{"formula": "tetragonal Hg3STe2", "sg": "I-4m2", "case": "(100) slab, 8.9 Å film", "xc": "DFT-r2SCAN", "specific surface energy [J/m2]": 0.13}